Simulation summary

| formula | space group | theory | incompressibility [GPa] |
|---|---|---|---|
| Hf3Se4 | Pnnm | r2SCAN+rVV10 | 96 |
| Co2F7 | C2/c | r2SCAN+U | 24 |